Simulation summary

At the r2SCAN level, an O atom (bonded to 2 In, 1 Ga and 1 Zn; 2.86 Å from the defect) at an O vacancy holding two H (charge 0; as two H on metals; the missing O was bonded to 3 In and 1 Ga; nearest metals Ga at 1.7 Å, In at 2.1 Å, In at 2.3 Å, In at 2.6 Å and Zn at 3.4 Å) in InGaZnO$_4$ (amorphous) (remark: not checked against measurements; a learned potential made the glass; with the core hole its sign may differ) shows an O 1s XPS binding energy shift (initial-state approximation) referenced to the mean of all O sites in the defect-free film of 0.86 eV and an O 1s binding energy shift in the initial-state approximation, relative to the same atom without the defect of 0.18 eV.